DFT results

α-cristobalite SiO2(101) with 4.9 F per nm², ligand transfer F* + Ga(CH3)3 → CH3* + GaF(CH3)2, which hands CH3 to a top Si atom (originally bonded to 3 O and 1 F), 1.63 nm² cell by r2SCAN+rVV10 → Bader charge on the reacting Si atom in the transition state 3.31 e, Bader charge on the reacting F atom in the transition state -0.87 e, Bader charge on the reacting Ga atom in the transition state 1.43 e, Bader charge on the reacting C atom in the transition state -0.67 e
a-Si$_3$N$_4$ with 4.3 NH$_2$/nm² and 4.3 NH/nm², reaction Hhfac → hfac* + H* (by O-H scission, opening one of the surface's Si-N bonds; Hhfac = hexafluoroacetylacetone (enol)), lateral cell area: 1.16 nm² by r2SCAN+rVV10 (remark: one patch of a glass that a learned potential made; the slab has a lower form) → Bader charge on the reacting Si atom in the transition state 3.19 e, Bader charge on the reacting N atom in the transition state -1.62 e, Bader charge on the reacting H atom in the transition state 0.41 e